{"formula": "α-quartz SiO2", "sg": "P3_221", "case": "pair made of F on the O site and an O vacancy defect, total magnetization (μB): 0 for q = +3, 1 for q = +2, metastable minimum for q = +2", "xc": "HISS", "remark": "one charge is never the lowest (negative U); the pair isn't bound at some charges; an unsure charge correction; one vibration describes it poorly; from an extrapolated curve; such values missed their lab check", "mean number of phonons emitted (Huang–Rhys factor) on relaxing in charge state +2 from the charge +3 geometry": 200}
{"formula": "F diffusion along the Σ9 (114)[1-10] symmetric tilt grain boundary in bcc W", "xc": "PBEsol", "remark": "the same calculation in r2SCAN missed its lab check", "activation energy for diffusion along [1-10] (including any defect formation energy) [eV]": 0.87, "activation energy for diffusion along [22-1] (including any defect formation energy) [eV]": 3.86, "minimum activation energy over directions, referenced to bulk diffusion [eV]": -0.18, "minimum Qgb plus segregation energy, relative to lattice diffusion [eV]": -3.44}
{"formula": "Al8SbAs7", "sg": "F-43m", "case": "Rh on the Al site, ordered alloy, 16e Wyckoff site, mixed As3Sb1 coordination shell, average bond length 2.49 Å", "xc": "DD-RSH-CAM", "minimum stable charge state [e]": -1}
{"formula": "cubic Y2O3", "sg": "Ia-3", "case": "pair made of N on the O site and Si on the Y site, charge -1, spin 1/2, on the Y site with 6 O at a mean 2.28 Å, about C1 symmetry, nucleus: O with 1 Si at 1.69 Å and 3 Y at 2.50 to 2.78 Å, 2.62 Å from the atom with the most spin", "xc": "DD-PBE0 on HSE06 geometries", "remark": "this charge is never the stable one", "isotropic ¹⁷O hyperfine constant A_iso [MHz]": -34.0, "¹⁷O dipolar hyperfine coupling T (A∥ = a_iso + 2T) [MHz]": -2.08, "¹⁷O quadrupole coupling constant [MHz]": -4.20, "∫(ρ↑ − ρ↓) dV over the atom's Voronoi cell [electrons]": 0.051}